Simulation summary

Compound  Space group  Case  Functional  Computed band gap [eV]
L12 TiIr3  -  +2% biaxial strain in (001), no Poisson relaxation  hybrid DFT (HSE06)  0.00
Ca2MoSeO8  I-4  -  hybrid DFT (HSE06)  5.35
ordered Sn0.0625Ge0.75Si0.1875  P3m1  under biaxial strain of +1.5% in the (0001) plane  HISS  0.41
barium gold phosphide BaAu2P4  Fddd  under biaxial strain of +1% in the (010) plane  HISS  0.84
Ti2Ni  I4/mmm  +2.4% biaxial strain in the (001) plane, other dimensions held  HISS  0.00
HfTiCu  I4mm  -  mBEEF  0.00
osmium nitride Os2N  P63/mmc  -  TM  0.00
ordered Ta2Ga0.5In0.5C  P-6m2  using the Ta4GaAlC2 cell parameters  hybrid DFT (HSE06)  0.00
NbMoSe3Te  P3m1  under biaxial strain of -3% in the (0001) plane  HISS+SOC  0.00
MgLuNO  P4/mmm  -  hybrid DFT (HSE06)  2.13
YW2Si2C  P4/mmm  -  rSCAN  0.00
ordered In0.25Ga0.25Al0.5P  P-4m2  -  r2SCANh  2.35